First-principles data

| compound | space group | system | theory | remark | valence band maximum below the vacuum level [eV] |
|---|---|---|---|---|---|
| Sr2AuN | R-3m | (11-20) surface, 3.8 Å film | r²SCAN | - | 2.74 |
| ZrS2Br2 | - | ultrathin sheet | LDA | - | 6.34 |
| scandium tantalate (ScTaO4) | Pmn2_1 | (100) surface plane, 5.9 Å film | rMS-RPBEl | - | 6.76 |
| (101)-oriented Zn2GeTe4 surface | I-42m | 5.3 Å film | r²SCAN | - | 5.50 |
| Cs2LiCrBr6 | P-3m1 | (10-10) surface, 12.9 Å film | r²SCAN | - | 5.83 |
| (001)-oriented ThPo2Br2 surface | C2/m | 6.7 Å film | HSE | doubtful: this k-mesh is coarse for a metal | 5.53 |
| strontium gallium niobium oxide Sr2GaNbO6 | I4/m | (100) surface plane, 5.5 Å film | N12 | - | 4.76 |
| aluminum phosphide (AlP) | P4_2/mnm | (001) surface plane, 7.8 Å film | rSCAN | - | 6.04 |
| bismuth gallium oxide BiGaO3 | P2_1/c | (001) surface plane, 7.5 Å film | HISS+SOC | - | 6.98 |
| (100)-oriented HgCd2S2Te surface | I-4m2 | 8.6 Å film | GGA-PBEsol | - | 5.32 |
| cesium bismuth fluoride CsBi2F7 | - | slab cut parallel to the (100) plane, about 7 Å thick (on the ordered crystal's own axes) | MS1 | - | 6.59 |
| Zn2GaPN4 | I-4 | (100) surface, 11.1 Å film | vdW-DF2 | - | 6.63 |
| (10-10)-oriented Na3Sr3Sb2Bi surface | P-62m | 21.3 Å film | GGA-PBEsol | - | 2.85 |
| (11-20)-oriented ordered Cd0.75Zn0.25S surface | R3m | 6.0 Å film | GGA-PBEsol | - | 5.91 |
| (001)-oriented AlSiP3 surface | Pnma | 6.1 Å film | revTPSS | - | 5.20 |
| copper tin chloride Cu2SnCl6 | R-3 | ultrathin sheet, 2 layers | HSEsol | - | 7.04 |
| barium bismuth oxide BaBi2O6 | P-31m | (10-11) surface plane, 14.8 Å film | mBEEF | - | 7.15 |
| (001)-oriented H2InPO5 surface | P-1 | 13.0 Å film | rMS-RPBEl | - | 7.08 |
| yttrium iodide (YI3) | - | Hf-on-Y substitution (Hf_Y) in a sheet, 1 in 8 | LDA | - | 4.10 |
| francium lithium magnesium telluride FrLiMgTe2 | I-4m2 | (100) surface plane, 6.9 Å film | GGA-PBEsol | doubtful: the cells may differ in a second way, such as a distortion that only some of them made, so their differences needn't come from the stated change | 4.33 |
| (11-20)-oriented LiNbO3-type magnesium titanate surface | - | 10.1 Å film | HSE | - | 8.03 |
| (11-20)-oriented Zn2HgS2Se surface | P3m1 | 7.9 Å film | GGA-PBEsol | - | 5.78 |
| Hg2Zn2S3Se | Cm | (010) surface, 6.0 Å film | WC | - | 5.75 |
| indium gallium aluminum phosphide InGa3AlP5 | Cm | (010) surface plane, 3.9 Å film | LDA | - | 5.84 |